DFT results

r2SCANh gives orthorhombic gallium tantalate [Pnc2] a net spin moment of 0.00 μB/atom.

r2SCAN+U predicts that LiFeF4 [I41md] has a net spin moment of 0.00 μB/atom.